Calculated properties

| crystal | symmetry | system | functional | remark | result |
|---|---|---|---|---|---|
| Ba$_2$Ir$_2$InSn$_3$ (001) surface | Cm | outermost layer Sn, subsurface BaIr and Sn | r2SCAN | - | WF 3.71 eV |
| CuAl2-type Ta2Ni | I4/mcm | neutral Ta vacancy, Ta-rich | r2SCAN | ends as Ni on Ta's site beside a vacancy of Ni | E$_f$ (unrelaxed) 4.07 eV; change in net magnetisation 0.0 μB |
| Y$_2$MoO$_3$(SeO$_3$)$_3$ | P$\bar{1}$ | V$_\text{Y}$ center, 2i position, fractional coordinates 0.27, 0.36, 0.49 | HSE06 | - | transition level (−3/−1) above E$_v$ 1.97 eV; transition level (−3/−1) below E$_c$ 2.21 eV |
| ScPSe3S | P-1 | Zr on Sc's site | r2SCAN+rVV10 with HSE06 band edges | further charges may be stable | unpaired electron count at charge +1 0.00; unpaired electron count at charge 0 1 |
| Rh$_2$Zn$_5$ | R$\bar{3}$m | Zn vacancy diffusion, path: the easiest | r2SCAN on a learned potential's paths | - | migration barrier 0.01 eV |
| AlVO$_4$ (010) surface | C2/m | outermost layer AlVO$_4$, subsurface AlVO$_4$ | r2SCAN | - | offset of occupied surface levels above the VB edge 0.46 eV; energy of the lowest unoccupied surface state below the CBM 0.18 eV; direction-averaged surface stress (tensile positive) 2.8 N/m |
| BaTe$_2$O$_6$ | Cmcm | S$_\text{O}$ center, Wyckoff position 4c at (0, 0.73, 0.25), growth conditions giving the defect its lowest formation energy | r2SCAN with HSE06 band edges | further charges may be stable | defect formation energy at mid-gap 4.91 eV |
| 2H-AlN | - | Sc$_\text{Al}$–Y$_\text{Al}$ | HSE06 | - | M$_{tot}$ (q = +1) 1 μB; M$_{tot}$ (q = 0) 0 μB; M$_{tot}$ (q = -1) 1 μB |
| BiB3O6 | Pca21 | Sn on Bi's site | r2SCAN with HSE06 band edges | - | donor level (0/+1) above E$_v$ 1.94 eV; donor ionization energy (0/+1) 3.44 eV; acceptor ionization energy (−1/0) 2.26 eV; acceptor level (−1/0) below E$_c$ 3.12 eV |
| CdSn$_{0.35}$Ge$_{0.65}$As$_2$ | I$\bar{4}$2d | disordered solid solution | r2SCAN+rVV10 | - | mean Sn–As NN distance 2.60 angstrom; mean Ge–As NN distance 2.45 angstrom |
| orthorhombic SiAs2 | Pbam | interstitial H, in the growth that favours it most | r2SCAN+rVV10 with HSE06 band edges | - | defect formation energy ΔH$_D$,q (q = +1, E$_F$ = E$_V$) 0.93 eV; defect formation energy ΔH$_D$,q (q = 0, E$_F$ = E$_V$) 2.29 eV; defect formation energy ΔH$_D$,q (q = -1, E$_F$ = E$_V$) 2.44 eV |
| KSi$_2$P$_3$ | C2/c | As$_\text{Si}$ center, 8f position, fractional coordinates 0.22, 0.44, 0.63, synthesis conditions most favouring the defect | r2SCAN with HSE06 band edges | - | defect formation energy at mid-gap 0.86 eV |
| K6Na3GaSb4 | P63/mmc | Na on Ga's site | r2SCAN+rVV10 with HSE06 band edges | - | donor level (0/+1) above E$_v$ 0.19 eV; donor ionization energy (0/+1) 1.19 eV; acceptor ionization energy (−1/0) 0.50 eV; acceptor level (−1/0) below E$_c$ 0.88 eV; double acceptor level (−2/−1) above E$_v$ 1.31 eV; double acceptor level (−2/−1) below E$_c$ 0.07 eV |
| Bi$_3$In$_5$S$_{12}$ | C2/m | N$_\text{S}$ center, 4i position, fractional coordinates 0.19, 0, 0.35 | r2SCAN with HSE06 band edges | further charges may be stable | emission FWHM at room temperature for electron capture in charge state 0 0.45 eV |
| AgMgGaSe$_3$ | Cm | self-trapped electron polaron | r2SCAN+rVV10 | no self-trapped carrier was found | polaron stabilization energy 0.00 eV |
| Cd$_4$Te$_3$S (001) surface | Pmm2 | outermost layer half a layer of Cd, subsurface TeS, from the bulk band edges | HSE06 | - | electron affinity χ 4.17 eV |